DFT results

Compound & Symmetry & Case & Theory & Remark & Result \\
\hline
Rh$_{8}$Ti(110) & I4/mmm, tetragonal & 5.7 Å film & r²SCAN+SOC & - & work function φ 4.72 eV \\
GaCo$_{2}$Y$_{2}$ & C2/c, monoclinic & - & DFT-PBEsol & - & density of states within about 0.4 eV of the Fermi energy 0.842 states/eV per atom; spin polarization ratio near the Fermi energy -4.49 %; isotropic shear modulus μ (Hill approximation) 39.25 GPa; Hill-averaged Young's modulus 104.2 GPa; highest spin moment of any atom 0.200 Bohr magnetons; ν$_{VRH}$ 0.327 \\
Al$_{7}$As$_{6}$Sb & R3m, rhombohedral & neutral hydrogen in an interstitial position (H$_{\mathrm{i}}$), 42-atom cell, from the pure elements & r²SCAN+D3(BJ) & doubtful: it includes the strain energy of another functional's geometry & E$_{f}$ 1.56 eV \\
CuRh$_{2}$Ge & Fm$\bar{3}$m, cubic & iridium replacing rhodium (Ir$_{\mathrm{Rh}}$), 1 in 16 & DFT-r2SCAN & - & lattice parameter a 5.935 angstrom; average distance from the dopant site to its 8 nearest neighbors 2.576 angstrom; volume change per atom 0.140 % \\
Ni$_{3}$Te$_{2}$Se$_{4}$(110) & C2/m, monoclinic & 7.2 Å film & SOGGA & - & density of states within about 0.2 eV of the Fermi energy 0.637 states/eV per atom \\
HfPd$_{5}$CoGe$_{4}$ & Amm2, orthorhombic & - & PET-OMat-S (machine-learned potential) & - & Debye temperature (elastic) 260.9 K \\
CrHg5O6 & C2/c & neutral O vacancy (site 3 of 3), 24-atom cell & DD-RSH-CAM & - & computed largest eigenvalue gap in the neighborhood of the Fermi level 1.864 eV; computed E$_{LUMO}$ − E$_{HOMO}$ 1.864 eV \\
Co$_{3}$CrS$_{4}$ & P$\bar{4}$3m, cubic & - & DFT-PBEsol & - & cell volume per atom 16.0 A^3/atom \\
stannite-type CuMn2InSe4 & I-42m & neutral Mn interstitial, 32-atom cell, from the pure elements & DFT-PBEsol & - & E$_{f}$ 1.61 eV \\
V$_{2}$Nb$_{3}$CN$_{4}$ & P3m1, trigonal & - & HSE12 & - & density of states within about 0.4 eV of the Fermi energy 0.241 states/eV per atom \\
Ni$_{3}$CuSr$_{2}$Sb$_{4}$ & P$\bar{4}$m2, tetragonal & neutral carbon in an interstitial position (C$_{\mathrm{i}}$), 30-atom cell & DFT-r2SCAN & - & max. displacement of host atoms 0.338 angstrom \\
Ag$_{2}$CaBa$_{2}$S$_{4}$(010) & C2/m, monoclinic & 8.1 Å film & HSE12 & - & computed lowest direct band-gap energy E$_{dir}$ 2.169 eV \\
B2 TlLi(110) & - & 21.7 Å film & r²SCAN+SOC & - & work function φ 3.62 eV \\
Mn2VS4 & C2/m & (110) surface, 9.2 Å film & SevenNet-l3i5 (machine-learned potential) & - & surface energy γ 0.35 J/m2 \\
Al$_{8}$Cu$_{2}$IrRu & P422, tetragonal & neutral iridium vacancy (V$_{\mathrm{Ir}}$), 48-atom cell, from the pure elements & DFT-PBEsol & - & E$_{f}$ 2.43 eV \\
Sn$_{2}$HfS$_{2}$Te$_{4}$ & Cm, monoclinic & - & rev-vdW-DF2 & - & density of states within about 0.4 eV of the Fermi energy 0.450 states/eV per atom \\